Simulation summary

crystal; symmetry; system; theory; remark; result
radium iodide RaI4; P-1; (100)-oriented surface, d_slab = 11.6 Å; HSE06; -; computed electronic band gap 2.58 eV
iron aluminum silicide Fe8Al2Si; C2/m; (100)-oriented surface, d_slab = 15.0 Å; PET-OMat-S (machine-learned potential); -; surface energy γ 2.34 J/m²
silver lead manganese chloride Ag2PbMnCl6; R-3; neutral V_Ag center, 30 atoms per supercell; HSE06; -; "computed largest spacing between adjacent energy levels near the Fermi level 3.780 eV; computed occupied-unoccupied gap 0.000 eV; M_tot per cell 14 μB; largest atomic spin magnetic moment 4.549 μB"
copper nickel oxide CuNiO2; -; (100)-cut slab, thickness t ≈ 7 Å (ordered-cell indices), Ag substitution at the outermost Cu sites; BEEF-vdW; -; electron work function 6.31 eV
wolframite-type InTaO4; -; Lu_Ta center, 1 out of 4; vdW-DF2; doubtful: it includes the strain energy of another functional's geometry; substitutional energy 3.44 eV
intermetallic Sc3Rh4Zn; R-3m; Hf_Sc center (14-fold site), 1 out of 12; LDA; -; DOS near E_F (about ±0.4 eV) 0.309 states/eV per atom
ordered Ba0.5Sr0.5IrO3; P3m1; -; vdW-DF-cx; -; DOS near E_F (about ±0.4 eV) 0.455 states/eV per atom
intermetallic Ag4GaSn; C2/m; neutral Ag_i center, 24 atoms per supercell; BEEF-vdW; -; DOS near E_F (about ±0.4 eV) 0.282 states/eV per atom
intermetallic Ru3Ir; Pmmn; -; r2SCAN; -; computed electronic band gap 0.00 eV
molybdenum gallium boride Mo3Ga2B2; Immm; -; r2SCAN; doubtful: the cell and its end members may not have kept one structure; ΔE_mix vs. Immm Mo3B4 and Immm Mo3Ga4 288.9 meV per atom
calcium indium titanium oxide CaIn2TiO6; R3; neutral V_Ti center, 40 atoms per supercell; r2SCAN; -; "mean outward relaxation of the nearest neighbours around the defect 0.257 Å; largest atomic shift in the host crystal 0.330 Å"
CoNi; P-6m2; (11-20) surface, 3.7 Å film; LDA; doubtful: it includes the strain energy of another functional's geometry; surface energy γ 3.11 J/m²
intermetallic Fe4Pt3Ni2; C2/m; -; BEEF-vdW; -; magnetization M 1.50 μB/atom
iridium silicide Ir3Si; I4/mcm; Mg_Ir center (13-fold site), 1 out of 24; r2SCAN; -; "lattice parameter along the a axis 5.258 Å; lattice parameter c 8.006 Å; avg. dopant–NN distance (13 neighbors) 2.741 Å; per-atom volume change ΔV/V_0 0.293 %"
ordered W0.75Mo0.25STe; Cm; -; rVV10; -; ΔE_f -0.45 eV atom⁻¹
intermetallic Ag3Cu2; I4/mmm; (110)-oriented surface, d_slab = 4.0 Å; r2SCAN+D4; -; computed electronic band gap 0.00 eV
Ir4Pt5; I4/mmm; (100) surface, 4.1 Å film; r2SCAN; -; electron work function 5.30 eV
intermetallic Au3Ag2BiIn2; Fmmm; -; HISS; doubtful: the cell and its end members may not have kept one structure; ΔE_mix vs. Pmmm Au3Ag3In2 and Pmmm Au3Bi3In2 31.44 meV per atom
calcium nickel zinc silicide Ca2Ni3ZnSi4; C222; Fe_Ni center (4-fold site), 1 out of 9; PBEsol; -; substitutional energy 0.65 eV
B35 FeGe; -; (10-11)-oriented surface, d_slab = 7.7 Å; PBEsol; -; magnetization M 0.68 μB/atom
CsSnBiI5Br; Cc; -; PBEsol; doubtful: the cell and its end members may not have kept one structure; ΔE_mix vs. P-31c CsSnBiBr6 and P-31c CsSnBiI6 -8.725 meV per atom
Cs4PbGe3Sb4; Cm; -; PBEsol; -; mean atomic volume 36.8 A^3/atom
La5NiTe2; Pbam; (010) surface, 6.3 Å film; PBEsol+DMFT; -; "max. long-lived d moment (PM state) 0.065 μB; max. instantaneous d moment 1.045 μB; effective mass enhancement 1.020"
intermetallic Ru3Ir2Co; P-3m1; -; PBEsol; -; compression modulus 332 GPa